Simulation summary

triclinic YTaBr7Cl in P1 was studied in DFT-LDA (remark: doubtful: it includes the strain energy of another functional's geometry), where its ΔE_mix vs. P2 YTaCl8 and P2 YTaBr8 equals -0.430 meV atom⁻¹.

triclinic YTaBr3Cl5 in P1 was studied in PBE+D3(BJ), where its ΔE_mix vs. P2 YTaCl8 and P2 YTaBr8 equals 0.271 meV atom⁻¹.